Computed values

## Hf5Ge3C (space group P63/mcm, #193)
r²SCAN+rVV10 results
formation energy per atom: -0.89 eV per atom

## Na2ZnSiS4 (space group C2, #5)
r²SCAN results
formation energy per atom: -1.09 eV per atom